Computed values

3R-GaAgO2 by r2SCAN => formation energy from the elements -1.42 eV per atom
AgBa2P (R-3m, No. 166) by r2SCAN+rVV10 => theoretical density 4.55 g/cm^3, decomposition energy (negative if stable) 133 meV atom⁻¹, cohesive energy (E_coh) 3.55 eV per atom
PdBaS2 (Cmcm, No. 63) by perturbation theory (r2SCAN) => high-frequency dielectric constant used as input to AMSET 7.0
Zr7Ca2O16 (R-3, No. 148) by r2SCAN => volume 12.4 Å³/atom
MoAlO3 (R3m, No. 160), temperature: 300, grain: 20 by Boltzmann equation in PET-OMat, on a structure that the potential relaxed and DFT didn't => mean LTC in 20 nm grains at 300 K from Boltzmann transport calculations using a machine-learned force field 13.13 W/(m K)
WPtP (Pnma), (112) surface by PBEsol => specific surface energy 1.27 J m⁻²
BeSiO3 (Aem2) by Slack's formula on r2SCAN's elastic constants => phonon thermal conductivity at T = 300 K (Slack model) 22.3 W/(m K)
VO2(M1) (P21/c, No. 14) by r2SCAN => theoretical density 4.72 g/cm^3, decomposition energy (negative if stable) 15 meV atom⁻¹, cohesive energy (E_coh) 6.07 eV per atom, DOS at EF 0.42 per eV per atom; vs experiment: density = 4.65 g/cm³ (specific gravity), cohesive energy = 5.9241 eV per atom (monoclinic, 0 K)
ordered Cd0.75Zn0.25S (I-42m, No. 121) by HSE06 => computed minimum direct energy gap 2.32 eV
TaHf3CaBa2KO12 (P1, No. 1) by r2SCAN => shear modulus 96 GPa, Young's modulus E 238 GPa
ZnLa2CsTe4I (I4/mcm, No. 140) by HSE06 => computed minimum direct energy gap 1.76 eV
CrNdB4 (Cmmm, No. 65), temperature: 300 by Boltzmann equation in the hybrid HSE06 (remark: without scattering by electrons or spins, k-mesh untested; metallic, and in good metals electrons carry most of the heat; the lattice part leaves out scattering by electrons, so may be too high) => Tr(κph)/3 at 300 K at the HSE06 level 39.6 W/(m K), HSE06-BTE phonon thermal conductivity at 300 K, minimised over all directions 33.93 W/(m K), ratio of maximum to minimum directional lattice thermal conductivity at 300 K from the Boltzmann transport equation with HSE06 1.44
Ga3Dy (R-3m, No. 166) by r2SCAN => compression modulus 78 GPa
PtGeO4 (010) (Cmmm, No. 65) by r2SCAN => work function φ 6.69 eV
In2CdGeN4 (Pnma, No. 62) by r2SCAN => shear modulus 60 GPa, Young's modulus E 158 GPa
Ga5Se8 (F-43m, No. 216) by Meep, on r2SCAN+rVV10 => photomask dense-line image contrast 95.6 %, mask-induced best-focus difference between two pitches 5.6 nm
WCuCa2O6 (P-1, No. 2) by r2SCAN+U => computed minimum direct energy gap 2.22 eV
AlSi2C2N (P3m1, No. 156) by r2SCAN => volume 10.4 Å³/atom
Mo8C15O8N3Cl16 (C2, No. 5) by r2SCAN+rVV10 => volume 15.9 Å³/atom
ordered In0.5Al0.5Sb (I-42d, No. 122), carriers: electrons by PBEsol, with the gap widened to HSE06's => ε∞ (scissor-corrected to the HSE06 gap) 11.6, static relative permittivity εr with the bandgap opened to match HSE06 13.3
InCu3 (Cmcm, No. 63) by LDA => magnetization M 0.00 μB per atom
ErBO3 (C2/c) by r2SCAN => formation energy from the elements -3.42 eV per atom
B4CN2 (P42/mmc, No. 131) by PBEsol => volume 6.7 Å³/atom
Ta2WRe (Fm-3m) by r2SCAN => theoretical density 18.49 g/cm^3, decomposition energy (negative if stable) 17 meV atom⁻¹, cohesive energy (E_coh) 8.11 eV per atom, DOS at EF 0.42 per eV per atom
LaTe3 (Cmcm, No. 63) by r2SCAN, for the best-conducting or the mean polarisation (remark: above a zero of ε1 at 2.58 eV that is too damped to count) => lowest plasmon energy ħω_p (highest-conductivity or averaged polarization) 15.12 eV
GaCoTe3 (P-3m1, No. 164) by r2SCAN+rVV10 => magnetization M 0.00 μB per atom
RbBaSb (P63/mmc) by r2SCAN => ε∞ (r2SCAN) 7.68
RhMgB (Pnma, No. 62) by r2SCAN => r2SCAN resistivity of a square wire of width 8 nm at 300 K 32.3 uOhm cm
ordered Ga0.5Al0.5Bi (I-42d, No. 122) by LDA => shear modulus 23 GPa, Young's modulus E 60 GPa
ordered Sr1.5Ca1.5PbO4 (R3m, No. 160) by r2SCAN => volume 16.1 Å³/atom
PtPdIr (P-3m1, No. 164) by r2SCAN+rVV10 => imaginary part of the interband dielectric function averaged over 800–2500 nm 89.8, volume-normalized absorption cross-section of a small spherical particle in water, averaged over λ = 700–1350 nm 1.6 μm² per μm³, volume-normalized absorption cross-section of a small spherical particle in water, averaged over λ = 400–700 nm 9.2 μm² per μm³
GaMgBaNaSe4 (I-4, No. 82) by r2SCAN => formation energy from the elements -1.47 eV per atom